DFT results

monoclinic InGaN₂ (Cm), -1.5% equibiaxial strain in (010) by DFT (PBEsol) → unit-cell parameter a 12.18 Å, b-axis lattice constant 3.389 Å, c-axis length 7.888 Å, density 6.736 g/cc, average nearest-neighbor distance 1.984 Å, shortest N nearest-neighbour distance 1.921 Å